Calculated properties

Task: estimate the r2SCAN meta-GGA result for Sn-119 Moessbauer spectrometry of Sr2Pt4AgSn3 in P-4m2.
Answer: average Mössbauer isomer shift (IS) referenced to CaSnO3 or SnO2 1.69 mm/s

Q: What does r2SCAN meta-GGA give for NdMoReO8 in P21/c (remark: 4f levels left out)?
A: The E_above_hull is 0.0 meV per atom, the theoretical density is 4.91 g/cm^3 and the formation energy E_f calculated with spin–orbit coupling (SOC) is -2.423 eV per atom.

Task: estimate the r2SCAN meta-GGA result for La2Zn3Ge4 in Cmce.
Answer: 5d-projected local density of states at the Fermi level per eV per lanthanum atom 0.36, 4f-projected local density of states at the Fermi level per eV per lanthanum atom 0.12, 3d-projected local density of states at the Fermi level per eV per zinc atom 0.018, 4s-projected local density of states at the Fermi level per eV per germanium atom 0.036 and 4p-projected local density of states at the Fermi level per eV per germanium atom 0.48

Task: estimate the r2SCAN+rVV10 result for Cs3SbS3 in P213.
Answer: cell volume per atom 38.1 A^3/atom

Task: estimate the r2SCAN meta-GGA result for BaY2Si2S8 in Cc.
Answer: distance between the nearest silicon and sulfur atoms 2.10 Å, distance between the nearest yttrium and sulfur atoms 2.72 Å and distance between the nearest barium and sulfur atoms 3.06 Å

Task: estimate the r2SCAN meta-GGA result for La6Co2Sn in C2/m.
Answer: cell volume per atom 29.0 A^3/atom

Q: What does HSE06 hybrid DFT give for Na2CrNpO6 in P21/c?
A: The theoretical Eg (direct) is 2.17 eV.

Task: estimate the r2SCAN shifted to the HSE06 gap result for Sr2CuWO6 in I4/m.
Answer: lowest photon energy with direct absorption coefficient α_dir ≥ 1 μm⁻¹ 3.75 eV, theoretical optical absorption onset relative to Eg 0.06 eV, lowest photon energy with direct absorption coefficient α_dir ≥ 10 μm⁻¹ 4.33 eV, absorption coefficient at 589 nm from direct transitions 0.00 per μm and η_max of an ideal 0.5 μm thick solar cell (direct transitions only) 0.4 %

Task: estimate the r2SCAN+U result for CaPbMn2F8 in Cmmm.
Answer: mh* along c 14 m_0, hole effective mass along the a axis 15 m_0 and hole effective mass along b 21 m_0

Q: What does r2SCAN meta-GGA give for Sc2FePt3Si4 in P-4m2?
A: The slope of ln(magnetic moment) vs. ln(volume) is 2.01 and the bulk modulus (K) is 155 GPa.

Task: estimate the r2SCAN+rVV10 result for VBr4F6 in P21/c.
Answer: total magnetic moment per atom 0.09 μ_B/atom

Task: estimate the r2SCAN meta-GGA result for LaAuAl4 in Cmcm.
Answer: hyperbolic window width 0.00 eV and average interband contribution to Im(ε) in the 800–2500 nm range 47

Task: estimate the r2SCAN meta-GGA result for CaLaGaGe in Amm2.
Answer: CIE 1976 lightness 72, color coordinate a* 0.00, color parameter b* -6 and CIE 1976 a,b chroma 6

Q: What does r2SCAN meta-GGA give for LaPd4Ga2Al in R-3m?
A: The hyperbolic window width is 0.00 eV and the average interband contribution to Im(ε) in the 800–2500 nm range is 35.

Q: What does HSE06 hybrid DFT give for BaYMnTe4 in P21/m?
A: The theoretical E_gap is 0.58 eV.

Q: What does r2SCAN meta-GGA give for HfCu6Zn6 in Immm?
A: The ΔHf is -0.13 eV per atom.

Q: What does r2SCAN+rVV10 give for RbTl2LaCl6 in R3?
A: The theoretical E_gap is 4.48 eV.

Q: What does r2SCAN meta-GGA give for LiPt2 in Fd-3m?
A: The real part of the dielectric function at 633 nm is -21 and the dielectric loss factor ε″ at 633 nm wavelength is 28.

Task: estimate the r2SCAN meta-GGA result for Nb3Ru3Ir2 in Pmmm.
Answer: wavelength of the dip in R(λ) 540 nm and dip reflectivity R_dip 59 %

Q: What does r2SCAN+rVV10 give for Ca3Th2PuAs6 in C2/m?
A: The density of states effective mass for electrons is 8.7 m_0, the electron effective density of states (Nc) at 300 K is 6.5e+20 per cm³, the energy separation to the next conduction band of the same spin is 0.03 eV, the hole effective mass mh* is 1.0 m_0, the effective hole mass for density of states calculations is 1.1 m_0 and the effective density of states in the valence band at 300 K is 2.8e+19 per cm³.

Task: estimate the r2SCAN+rVV10 result for K4Y3PaS8 in R-3m.
Answer: site-projected magnetic moment of Y 0.04 μ_B and site-projected magnetic moment of Pa 1.12 μ_B

Task: estimate the r2SCAN+rVV10 result for Ca2PtGa in R3m.
Answer: 3d-projected local density of states at the Fermi level per eV per calcium atom 0.37, 5d-projected local density of states at the Fermi level per eV per platinum atom 0.24, 4s-projected local density of states at the Fermi level per eV per gallium atom 0.067 and 4p-projected local density of states at the Fermi level per eV per gallium atom 0.84

Q: What does HSE06 hybrid DFT give for O1-CoO2 in P-3m1?
A: The theoretical E_gap is 2.11 eV.

Task: estimate the r2SCAN meta-GGA result for CdRuF6 in R-3.
Answer: volume magnetization μ0M 0.21 T